Computed values

KRbGd2Se2S2 (space group Pm), 2 + 2 superlattice
functional: r²SCAN
remark: doubtful: it includes the strain energy of another functional's geometry
formation energy: -2.05 eV per atom